First-principles data

InGaAlAs3 (space group P63mc) | PBEsol | heat of formation -0.3 eV per atom
Si3CO8 (space group P1, #1) | MACE-MPA-0 (machine-learned potential) | heat of formation -2.4 eV per atom
IrCuAl (space group Pmmm, #47) | MACE-MPA-0 (machine-learned potential) | heat of formation 0.2 eV per atom
Ru2CoPdSi8 (space group R3m, #160) | PET-OMat-S (machine-learned potential) | heat of formation -0.3 eV per atom
ordered InAs0.6Sb0.4 (space group Imm2, #44) | SevenNet-0 (machine-learned potential) | heat of formation -0.2 eV per atom
Ca2MgOsO6 (space group Fm-3m, #225) | MACE-MPA-0 (machine-learned potential) | heat of formation -2.3 eV per atom
Ba6V5PtO18 (space group P1, #1) | PBE+U | heat of formation -2.7 eV per atom
LiCaGaAs2 (space group P3m1) | PBE | heat of formation -0.8 eV per atom
ZnSiAs2 (space group R3m, #160) | MACE-MPA-0 (machine-learned potential) | heat of formation -0.1 eV per atom [lab value: ZnSiAs2 (I-42d): formation enthalpy = -92.9 kJ/mol]
NbWSe4, sheet | SevenNet-l3i5 (machine-learned potential) | heat of formation -0.7 eV per atom
K2TaNbO6 (space group Fm-3m) | PBE | heat of formation -2.6 eV per atom
Ca5Sm2Fe4Sn13 (space group P4/m) | PBE | heat of formation -0.4 eV per atom